Simulation summary

MnCu2Ga [F-43m] by RPA@PBEsol (remark: doubtful: it includes the strain energy of another functional's geometry) → E_f -0.09 eV per atom
Sm6O6TeS2 [P-31m, no. 162] by MACE-MPA-0 (machine-learned potential) → E_f -3.12 eV per atom
calcium aluminum bromide CaAlBr6 [Fm-3m, no. 225] by AM05 → E_f -1.33 eV per atom
Hf2Ni3Si4 [P-3m1] by MACE-MPA-0 (machine-learned potential) → E_f -0.39 eV per atom
Al8PAs5Sb2 [R3m] by PET-OMat-S (machine-learned potential) → E_f -0.38 eV per atom
BaCa2Zn2Ga2 [R-3m] by GGA-PBEsol → E_f -0.35 eV per atom
CuGeO3 [R3c, no. 161] by RPA@r²SCAN → E_f -1.27 eV per atom
niobium vanadium germanide NbV2Ge [Ama2, no. 40] by MS1 (remark: doubtful: it includes the strain energy of another functional's geometry) → E_f -0.33 eV per atom